Calculations on polar orthorhombic (Pca21) Hf0.5Zr0.5O2 with C on 3.12% of the anion sites and compensating vacancies on 3.12% of the O sites (fully relaxed, single Hf16Zr16C2O60 SQS) with r2SCAN+rVV10 yield an effective coordination number around Hf of 6.6, an average bond length of Hf of 2.131 Å, an effective coordination number around Zr of 6.6, an average bond length of Zr of 2.150 Å, an effective coordination number around C of 3.9 and an average bond length of C of 2.168 Å.
With r2SCAN+rVV10, we obtain for antipolar orthorhombic (Pbca) Hf0.5Zr0.5O2 (clamped to the polar phase's (101) plane at -3% biaxial strain, in its own lowest orientation, one quasi-random Hf16Zr16O64 cell) an effective coordination number around Hf of 6.8, an average bond length of Hf of 2.116 Å, an effective coordination number around Zr of 6.8, an average bond length of Zr of 2.127 Å, an effective coordination number around O of 3.4 and an average bond length of O of 2.119 Å.